compound	system	functional	lattice constant (fixed at the monolayer value) [Å]	ΔV (top vacuum − bottom vacuum) [mV]	out-of-plane 2D polarization (positive upward) [pC/m]
5-layer stack of BN in Ab Bc Ab Bc Ca stacking	sites labeled bottom to top, uppercase for anions and lowercase for cations	r2SCAN+rVV10	2.498	239.7	2.122